ferroelectric orthorhombic (Pca2_1) Hf$_{0.5}$Zr$_{0.5}$O$_{2}$(111) sandwiched between short-circuited Pt(111) electrodes, 6 cation planes thick, ordered alloy, fcc Pt strained to fit the film, abrupt single-domain model, polarization counted from cubic fluorite, with Ta in place of all the outermost cations and 1/2 O added for each outermost cation at its top interface, polarized away from the top interface, planes counted from the interface that the polarization points away from | r²SCAN+rVV10 (remark: not checked against measurements; an electrode reconstructed) | local cation–anion polar displacement normal to the interface at cation plane 1: -0.04 angstrom | local cation–anion polar displacement normal to the interface at cation plane 2: 0.19 angstrom | local cation–anion polar displacement normal to the interface at cation plane 3: 0.18 angstrom | local cation–anion polar displacement normal to the interface at cation plane 4: 0.18 angstrom | local cation–anion polar displacement normal to the interface at cation plane 5: 0.18 angstrom | local cation–anion polar displacement normal to the interface at cation plane 6: 0.25 angstrom
ferroelectric orthorhombic (Pca2_1) Hf$_{0.5}$Zr$_{0.5}$O$_{2}$(111) sandwiched between short-circuited Ir(111) electrodes, 6 cation planes thick, ordered alloy, fcc Ir strained to fit the film, abrupt single-domain model, polarization counted from cubic fluorite, with 1 O removed for each outermost cation at its top interface, polarized toward the top interface, planes counted from the interface that the polarization points away from | r²SCAN+rVV10 (remark: not checked against measurements) | local cation–anion polar displacement normal to the interface at cation plane 1: 0.09 angstrom | local cation–anion polar displacement normal to the interface at cation plane 2: 0.14 angstrom | local cation–anion polar displacement normal to the interface at cation plane 3: 0.13 angstrom | local cation–anion polar displacement normal to the interface at cation plane 4: 0.13 angstrom | local cation–anion polar displacement normal to the interface at cation plane 5: 0.12 angstrom
short-circuited Pt(001)/BaTiO$_{3}$(001)/Pt(001) capacitor with a tetragonal P4mm film, 17-cation-layer film ending in BaO, fcc Pt coherently strained to the film, sharp interfaces, monodomain, Sr substituted for every outermost cation at the top interface, polarization directed away from the top interface, plane 1 at the interface the polarization points away from | r²SCAN+rVV10 (remark: not checked against measurements) | local cation–anion polar displacement normal to the interface at cation plane 1: 0.38 angstrom | local cation–anion polar displacement normal to the interface at cation plane 2: 0.11 angstrom | local cation–anion polar displacement normal to the interface at cation plane 3: 0.17 angstrom | local cation–anion polar displacement normal to the interface at cation plane 4: 0.15 angstrom | local cation–anion polar displacement normal to the interface at cation plane 5: 0.14 angstrom | local cation–anion polar displacement normal to the interface at cation plane 6: 0.15 angstrom